Crystal	Symmetry	System	Method	Remark	Result
orthorhombic Si₂N₂O (disilicon dinitride oxide)	Cmc2₁	C-vacancy pair (CN–VN), charge +2, atom: C with 3 Si at 1.70 to 1.81 Å, part of the defect	DFT-r2SCAN	-	C Bader charge q (ground state) -2.58 e
fluorinated wurtzite ZnO(10-10), with 11.9 F per nm²	-	C atom (bonded to H and 2 C; one of 3 alike) of intact adsorbed pyridine, coverage 0.75 per nm²	r2SCAN on r2SCAN+rVV10 geometries	the surface is metastable, as it has a lower form; a bond of the surface opens	ground-state QTAIM charge of C 0.04 e; Q_Bader of C (final state, incl. core-hole charge) -1.23 e; Bader electrons gained by the adsorbate upon core-hole creation (overestimates the charge transfer) 0.11; range (max − min) of C 1s shifts over like atoms in the initial-state approximation 0.31 eV